Calculated properties

Calculations on the (11-20) surface of LiNiO6I in P312 (9.9 Å film) with vdW-DF2 yield an electron affinity of 7.39 eV. Calculations on a sheet of GaS in P-6m2 (3 layers) with r2SCAN+D3(BJ) yield an electron affinity of 3.92 eV.